DFT results

At the PBE+U level, Cd2VPO7 in P21, monoclinic shows a volume of 13.8 Å³ per atom.
According to PET-MAD-S 1.6 (machine-learned potential), Nb2VN3 in P-6m2, hexagonal has a volume of 10.1 Å³ per atom.